Computed values

t-phase ZrO$_2$ (space group P42/nmc), polar-phase (011) in-plane lattice, ε$_∥$ = +1%, this phase in its lowest-energy epitaxial orientation by r2SCAN (remark: not checked against measurements) => mean optical dielectric constant 5.03